{"compound": "H added to a threefold-coordinated Si atom (bonded to three C) near the 4H-SiC(0001)–Al2O3 interface", "system": "0.9 Å deep in 4H-SiC, interface 1, Si-face (0001) 4H-SiC/Al2O3", "method": "DFT (r2SCAN)", "remark": "one site in one model; this method missed its lab check", "d(Si-H), q = 0 [Å]": 1.476, "harmonic Si-H stretch wavenumber, charge state 0 [1/cm]": 2278, "anharmonically corrected Si-H stretching frequency, q = 0 [1/cm]": 2223, "harmonic ω(Si-D) at charge state 0 [1/cm]": 1639, "anharmonic Si–D stretching-mode wavenumber (q = 0) [1/cm]": 1610}
{"compound": "single palladium adatom on a bare TiN(100) surface", "system": "unreacted with the surface", "method": "DFT (PBEsol)", "remark": "the same calculation in r2SCAN+rVV10 missed its lab check", "adatom binding energy Eb, free-atom reference (positive = bound) [eV]": 2.82}
{"compound": "wurtzite Al0.75Sc0.25N with Zn on 18.8% of the cation sites and compensating vacancies on 6.25% of the N sites", "system": "zero pressure, single Al27Sc12Zn9N45 SQS realization, uniform (no nucleation or domain walls) switching through the layered hexagonal structure", "method": "DFT (PBEsol)", "remark": "not checked against measurements", "ferroelectric switching barrier [meV per formula unit]": 45.7, "energy of the polarization-reversed state with respect to the starting state, for a fixed dopant arrangement [meV per formula unit]": -5.6}
{"compound": "otherwise unpassivated Si(001)-(2×1)", "system": "reaction SiH2Cl* → SiHCl* + H* (decomposition of an adsorbed fragment; the group's H moves to a surface Si atom that is bonded to its site, and its Si atom bonds to a surface Si atom that is bonded to its site) at neighbouring atoms of two dimers in one row (Si-SiH2Cl and Si-Cl), surface cell area 2.36 nm²", "method": "HSE06-D3(BJ)//r2SCAN+rVV10", "remark": "r2SCAN+rVV10 missed its lab check on barriers; a bare dimer is flat rather than buckled in some state", "forward activation energy [eV]": 0.69, "reverse reaction barrier [eV]": 0.85}